First-principles data

When an O atom (bonded to 1 In and 3 Zn; 3.31 Å from the defect) at an O vacancy (charge 0; the missing O was bonded to 2 In and 1 Ga; nearest metals Ga at 1.7 Å, In at 2.0 Å, In at 2.5 Å, Zn at 2.9 Å and In at 3.0 Å) in a-InGaZnO4 model prepared by cooling at 270 K/ps is calculated with HSE06 on r2SCAN geometries (remark: such values missed their lab check; a learned potential made the glass), the quadrupole coupling C_Q of ¹⁷O is 2.04 MHz.